{"compound": "A15 Nb₃Sn", "system": "(100) surface", "method": "DFT-r2SCAN", "remark": "on (100), with the saddle 0.57 eV below the gas", "r2SCAN activation energy for H₂O dissociation from the gas phase [eV]": 0.00}